With r2SCAN, we obtain for Tc on the Si site in 4H-silicon carbide (at the h site of Si, total magnetic moment 1 μ_B for q = 0 and 0 μ_B for q = -1) (remark: such energies were too low in their lab check) an E_em for electron capture at q = 0 (vertical, if radiative) of 0.36 eV, a vertical optical ionization energy, electron to the conduction band, initial charge state -1 of 0.79 eV, a vertical PL energy, valence band hole captured by the defect at q = -1 of 1.82 eV and a Franck-Condon photoionization energy for hole release from charge 0 of 2.25 eV. Calculations on an O atom (bonded to 4 In; 3.03 Å from the defect) at an O vacancy holding one H (charge +1; as H on metal; the missing O was bonded to 2 In and 1 Ga; nearest metals Ga at 2.0 Å, In at 2.1 Å, In at 2.7 Å, Ga at 3.0 Å and Zn at 3.3 Å) in reduced-density amorphous InGaZnO4 (ρ = 5.53 g cm⁻³) with LAK on r²SCAN geometries (remark: such values missed their lab check; a learned potential made the glass) yield a ¹⁷O quadrupolar coupling constant C_Q of -2.15 MHz. Calculations on Ti at an interstitial site in diamond cubic silicon [Fd-3m] (total magnetic moment 3 μB for q = +1 and 2 μB for q = 0) with r2SCAN (remark: this level is far from its measurements) yield a generalised configuration coordinate offset ΔQ between the +1 and 0 charge states of 0.59 amu^½ Å and a largest shift in atomic position between the relaxed +1 and 0 charge states of 0.03 Å. Calculations on the reaction Ru(tmm)(CO)3 → Ru(tmm)(CO)2* + CO* (Ru(tmm)(CO)3 = tricarbonyl(trimethylenemethane)ruthenium) at a full inhibitor layer of bis(dimethylamino)dimethylsilane (bound by SiMe2(NMe2)2 → SiC6H17N2* + ½ H2; 1.2 per nm²), less one molecule per cell, on clean Pt(111) (1.67 nm² supercell) with r²SCAN+rVV10 yield a Ru–C distance of the forming or breaking bond in the activated complex of 2.72 Å, a Ru–Pt distance of the forming or breaking bond in the activated complex of 2.58 Å and a C–Pt distance of the forming or breaking bond in the activated complex of 1.86 Å. With r²SCAN on r²SCAN+rVV10 geometries, we obtain for a C atom (in a molecule with no bond to the surface; bonded to 4 C) of intact adsorbed dicobalt hexacarbonyl tert-butylacetylene on amorphous SiO2 with 4.1 OH per nm² (coverage 0.69 per nm²) (remark: one small patch, and a learned potential made the glass; the surface is metastable, as it has a lower form) a Q_Bader of C (ground state) of 0.14 e, a C Bader charge (core-hole state, incl. hole charge) of -1.00 e and a number of electrons gained by the adsorbate on core-hole formation from Bader analysis, which overestimates the charge transfer of 0.05. With transition-state theory on optB88-vdW//r²SCAN+rVV10, we obtain for the reaction Hf(NMe2)4 → Hf(NMe2)3* + NMe2* (Hf(NMe2)4 = tetrakis(dimethylamido)hafnium) at a full inhibitor layer of iodoethane (bound by EtI → C2H5* + I*; 2.7 per nm²), less one molecule per cell, on clean Cu(111) (lateral cell area 1.48 nm², under 10 Pa of gas) (remark: not checked against measurements; the inhibitors move aside, over an unknown barrier; the product can fall back, so it assumes a further step that takes 1 s; with estimated vibrations) a log10 of the net rate per site in s⁻¹ at 150 °C, ignoring competing reactions of -20.6, a log10 of the net rate per site in s⁻¹ at 250 °C, ignoring competing reactions of -20.2 and a log10 of the net rate per site in s⁻¹ at 350 °C, ignoring competing reactions of -19.9. With HISS, we obtain for a vacancy of O in cubic Y2O3 [Ia-3] (net spin 0 μB at charge 0 and 1 μB at charge -1) (remark: such values missed their lab check) a Franck–Condon energy E_FC in final charge state 0, from the ground-state geometry of initial charge state -1 of 0.86 eV, a Huang–Rhys factor S for relaxation in charge state 0 from the geometry of charge state -1 of 21, a ħω_eff, charge state q = 0, along the 0/-1 configuration coordinate of 34 meV, a Franck–Condon energy E_FC in final charge state -1, from the ground-state geometry of initial charge state 0 of 0.76 eV, a Huang–Rhys factor S for relaxation in charge state -1 from the geometry of charge state 0 of 18 and a ħω_eff, charge state q = -1, along the 0/-1 configuration coordinate of 32 meV. Calculations on the reaction O-H* + Ru(EtCp)2 → O-Ru(EtCp)* + EtCpH (Ru(EtCp)2 = bis(ethylcyclopentadienyl)ruthenium) on amorphous WO3 with 4.1 OH per nm² (a model of tungsten's native oxide) (1.46 nm² cell, gas at 10 Pa) with transition-state theory on r²SCAN+rVV10 (remark: this method missed its lab check on sticking probabilities; a lower path may exist; one patch of a glass that a learned potential made) yield a log10 of the net rate per site in s⁻¹ at 150 °C, ignoring competing reactions of -5.8, a log10 of the net rate per site in s⁻¹ at 250 °C, ignoring competing reactions of -3.8, a log10 of the net rate per site in s⁻¹ at 350 °C, ignoring competing reactions of -2.5 and a log10 of the net rate per site in s⁻¹ at 450 °C, ignoring competing reactions of -1.6. With ωB97M-V without VV10//ωB97X-D3(BJ), we obtain for gaseous TaCl5(thf) (name: pentachloro(tetrahydrofuran)tantalum) a μ of 6.23 D. With DD-r²SCAN, we obtain for a Si-site vacancy in beta-silicon nitride (most favourable atomic arrangement for each defect charge) (remark: not checked against measurements) a relaxation volume in charge state -2 with the Fermi level at the valence band maximum of -1.2 Å^3, a V_rel (q = -2, E_F = CBM) of -5.7 Å^3, a ∂E^f/∂ε_biax, (001) plane, tensile ε > 0, q = -2, E_F = VBM of 119 meV/%, a minimum ∂E_form/∂ε over orientations, uniaxial tension along [100] with lateral relaxation, charge state -2, Fermi level at E_v of -38 meV/% and a strain coefficient of the formation energy (tension positive) for uniaxial loading along [100] with free lateral relaxation, most positive over orientations, charge -2, Fermi level at E_V of 102 meV/%. With rev-vdW-DF2, we obtain for CH3N(C)CCHN(CH2)CH2 adsorbed at the Ni-terminated (100) face of δ-Ni2Si, with axes b < a < c a shortest C-Ni distance (adsorbate C, surface Ni) of 1.89 Å, a shortest C-Si distance (adsorbate C, surface Si) of 1.95 Å, a longest C–N bond in the adsorbed species of 1.46 Å and a C–C bond length in the adsorbate of 1.42 Å. With r²SCAN with HSE06 band edges, we obtain for Be on the Al site in ScAl7N8 [Cm] (ordered compound, not a random alloy, Wyckoff site 2a, 4 × N at d_avg = 1.91 Å) (remark: this method missed its lab check) a highest stable charge q of 1 e and a lower end of the stable charge-state range of -1 e. Calculations on gaseous [InMe2(OiPr)]2 with PBE0-D3(BJ) yield an electric dipole moment of 0.01 D, a HOMO level of -6.76 eV, a calculated ΔE_HOMO-LUMO of 6.32 eV, an E_ZPE of 888.9 kJ mol⁻¹, a standard molar entropy at 298 K of 704 J/(mol K) and a wavenumber of the strongest IR-active mode in the harmonic approximation of 724 cm⁻¹. Calculations on the RP-type layered perovskite Sr4Ti3O10 ((001) film clamped to the lattice of SrRuO3, space group Cmc21, the ideal Ruddlesden-Popper cell's axes a ≤ b) with PBEsol (remark: the same calculation in r2SCAN+rVV10 missed its lab check; functionals disagree on whether it's polar; the cell is polar, so this may be a frozen ferroelectric's response; its symmetry isn't settled; r2SCAN+rVV10 missed a lab check of how strain shifts anatase's soft mode) yield a soft-mode wavenumber along a of -3 cm⁻¹, a b-axis soft-mode frequency of -3 cm⁻¹, a c-axis soft-mode frequency of 173 cm⁻¹, a Δε_soft/ε_ion along a of 0.96, a fraction of the b-axis ionic permittivity due to the soft mode of 0.96 and a c-axis soft-mode contribution normalized to the c-axis ionic dielectric constant of 0.32. With ωB97M-V//r²SCAN+rVV10, we obtain for the reaction Al* + 3 F* + 2 Al(CH3)3(g) → Al vacancy + 3 AlF(CH3)2(g) at a top Al atom (originally bonded to 5 F) on amorphous AlF3 (1.39 nm² cell) (remark: r2SCAN+rVV10 missed its lab check on which materials etch; one site of one small amorphous model) an overall reaction energy per removed atom of 3.64 eV. With r²SCAN-D4/SMD//B3LYP-D4, we obtain for Si-N bond breaking by H2O (aqueous, Si3N4 cluster model Si(NH2)3-NHSiF3) (in neat water with 3 additional explicit waters, associative route) (remark: this method missed its lab check) a G(reactant complex) − G(separated reactants) at 25 °C of 7.6 kJ mol⁻¹, a Gibbs energy of activation Δ‡G for TS1 measured from the isolated reactants (formation of the Si-O bond, 25 °C) of 70.2 kJ mol⁻¹, a ΔG for forming the first intermediate, an adduct, from the separate reactants at 25 °C of 62.9 kJ mol⁻¹, a free energy of intermediate 2 (an adduct) with respect to the isolated reactants at 25 °C of 0.9 kJ mol⁻¹, a ΔG(separated reactants → Si-N cleavage TS3) at 25 °C of 63.8 kJ mol⁻¹ and a product-complex free energy at 25 °C, referenced to the free reactants of -57.3 kJ mol⁻¹. With r2SCAN, we obtain for H migration by the interstitial mechanism in zinc-blende AlAs [F-43m] (path: the lowest for long-range travel, charge +1) (remark: not checked against measurements) a lowest principal value of the migration dipole tensor, P_saddle − ⟨P_ground⟩ with the ground state averaged over its orientations (positive when it dilates the lattice) of -6.5 eV, a second-largest eigenvalue of the migration dipole tensor P_sad − ⟨P_gs⟩, ground state averaged over its orientations, positive sign for dilation of -1.7 eV and a highest principal value of the activation elastic dipole tensor (saddle point minus orientation-averaged ground state, positive for expansion) of -1.5 eV. With B2GP-PLYP-D3(BJ)//ωB97X-D3(BJ), we obtain for gaseous Ni(CO)2(PF3) (name: dicarbonyl(trifluorophosphine)nickel) (remark: not checked against measurements; spin-contaminated) an electron affinity at the fixed neutral geometry of 0.87 eV. With r²SCAN on r²SCAN+rVV10 geometries, we obtain for the reaction Ge-S + H2O → Ge-OH + H-S of one molecule with one Ge-S bond in amorphous GeS2 (at one 2.26 Å bond picked as typical, with the attacked Ge bonded to 4 S, and the leaving S to 2 Ge at an angle of 82° to the bond) (remark: the same calculation in r2SCAN+rVV10 missed its lab check on reaction energies; a learned potential made the glass) an energy of reaction from the separated gas molecule and glass, negative when energetically favored of 0.27 eV. With r²SCAN + Landauer transport, we obtain for the Σ29 (423)[11-2] symmetric tilt grain boundary in L12 Al3Sc (remark: this method missed its lab check on pure metals' clean boundaries) a resistance-area product of 1.97 fΩ m², an average electron reflection coefficient of 52.3 % and a G/A (Landauer) of 0.2659 ×10¹⁵ S/m². With transition-state theory on r²SCAN+rVV10, we obtain for the reaction [C4H4N]* + Mo(CO)6 → [C4H4N]Mo(CO)5* + CO at a full inhibitor layer of pyrrole (bound by pyrrole → C4H4N* + ½ H2; 4.7 per nm²), less one molecule per cell, on bare W(110) (1.48 nm² cell, gas at 10 Pa) (remark: not checked against measurements; from a constrained structure, not a true saddle; with estimated vibrations) a log10(A / s⁻¹) for the reaction from the adsorbed state at 250 °C of 13.1 and a log k (base 10, k in s⁻¹) for the surface reaction from the adsorbed state at 250 °C of -21.5. With rev-vdW-DF2, we obtain for Ru(CH3CH(CH2)CH3)Cl(CO)3 adsorbed on Al-terminated RuAl(100) a net adsorbate charge (Bader partitioning of the electron density) of -1.83 e, an adsorption-induced work function change at a coverage of one adsorbate per 1.61 nm² of 0.60 eV and a largest harmonic frequency of the adsorbed species of 3014 cm⁻¹. Calculations on the Si3H8* → SiH3SiH2* + SiH3* step on the Ni/Si-terminated NiSi(010) slab (bulk axes ordered b < a < c) with harmonic transition-state theory on r²SCAN+rVV10//rev-vdW-DF2 (remark: the same calculation in rev-vdW-DF2 missed its lab check on barriers; an adsorbate has partly split; a pose with a barely broken bond is lower) yield a log10 of the reverse reaction rate per site in s⁻¹ at unit coverages and 300 °C of 0.3. Calculations on the reaction Al(CH3CH(CH2)CH3)2(CH3CH(CH3)O)* → Al(CH3CH(CH2)CH3)2* + CH3CH(CH3)O* on Al-terminated γ-TiAl(110) with r²SCAN+rVV10//rev-vdW-DF2 (remark: the same calculation in rev-vdW-DF2 missed its lab check; the slab's lower magnetic state isn't used) yield an E_a from the adsorbed reactant of 0.87 eV and an E_TS − E(gas-phase reactant) of -1.40 eV.